Calculations on a neutral Al vacancy in In3AlP3As [Pmm2] (32-atom cell) with HSE03 (remark: doubtful: the moment doesn't fit the electron count, so bands are partly filled on this k-mesh) yield a computed widest gap near the Fermi level of 0.737 eV, a computed gap between filled and empty levels of 0.000 eV, a net spin moment of the cell of 1.747 μB and a largest spin moment on one atom of 0.280 μB.
Calculations on Co1 Nb1 Pb1 [F-43m] with PBEsol+DMFT yield a computed band gap of 0.80 eV.
With r2SCAN+D3(BJ)-ATM+SOC, we obtain for a copper-for-gold substitution (Cu_Au) (5-fold site) in Al4 Au2 Si1 Y1 [P4/nmm] (1 in 8) a substitution energy of 0.95 eV.
With DFT (LDA), we obtain for a zinc-for-aluminum substitution (Zn_Al) (site 4 of 5) in Ag1 Al7 Ca2 [C222] (1 in 21) a density of states within about 0.4 eV of the Fermi level of 0.289 states/eV per atom.